{"compound": "rhombohedral Zn₃InGaSe₆", "space_group": "No. 146", "method": "SevenNet-0 (machine-learned potential)", "lowest Γ-point phonon frequency excluding acoustic modes (imaginary reported as negative) [cm⁻¹]": 50.14}